Computed values

[r²SCAN] Sc-Pd-Ga compound ScPd2Ga4 in R-3m, +1% strain applied along the [11-20] axis: electronic density of states near the Fermi level (within about 0.2 eV) = 0.318 states/eV per atom, ΔE vs. the undeformed cell = 0.575 meV atom⁻¹, σ_uniaxial (tensile > 0) = 1.102 GPa
[r²SCAN] ordered Cs2Rb0.5K0.5Bi in P-62m: mean atomic volume = 54.9 Å³ per atom
[PET-MAD-S 1.6 (machine-learned potential)] Mg2Cd5Te7 (magnesium cadmium telluride) in R3m: K_0 = 37 GPa
[r2SCAN+D3(BJ)] CaS2C2O6F6 in R-3, (0001)-plane biaxial strain: +2.4%, cell clamped out of plane: average electron effective mass = 0.87 m0
[HSE] Sr-Au-Sn-Pb compound Sr3Au2Sn3Pb in P-1, P1-ordered, unlike-pair fraction 0% (remark: doubtful: it includes the strain energy of another functional's geometry): E − E(Cm order, 33% unlike pairs) = -0.339 meV atom⁻¹
[DFT-LDA] In6Al2O (indium aluminum oxide) in Fm-3m: electronic density of states near the Fermi level (within about 0.2 eV) = 0.458 states/eV per atom
[HSE] ordered In0.2Al0.8As0.2Sb0.8 in Imm2, at the lattice parameters of GaAl4AsSb4: calculated direct band gap = 1.862 eV
[MS0] CaK2Se2 in P-3m1, -0.8% biaxial strain in the (10-10) plane: mean atomic volume = 31.8 Å³ per atom
[PBEsol+DMFT] Li2NbVS4 (lithium niobium vanadium sulfide) in P-6m2: long-time d-shell moment in the paramagnet (maximum over sites) = 0.097 μ_B, highest instantaneous on-site magnetic moment of the d electrons = 1.833 μ_B
[HSE06+BSE] α-magnesium sesquicarbide, at 12 GPa: binding energy E_b of the lowest-energy direct exciton = 0.675 eV, reflectance R at λ = 589 nm = 19.28 %, real refractive index (589 nm) = 2.566
[DD-RSH-CAM] Na2SnI4 (sodium tin iodide) in Cmmm: calculated direct band gap = 3.790 eV
[HSE06+D3(BJ)] NbW3Se5Te3 in P3m1: electronic density of states near the Fermi level (within about 0.4 eV) = 0.198 states/eV per atom